Calculated properties

1. bare Si(100), with buckled dimers (p(2×2)), one impact of a neutral 50 eV Ar atom, incident along the normal, aimed at a point 0.1 Å from the middle of the widest gap between the top atoms, on a line that passes 2.00 Å from Si 1.4 Å below the top and 0.10 Å from Si 2.7 Å below the top, slab at 0 K: r2SCAN molecular dynamics (remark: one trajectory, not a mean) closest approach d_min of the incident particle to any Si atom 1.37 Å, peak recoil kinetic energy of any single Si atom in the slab 36.97 eV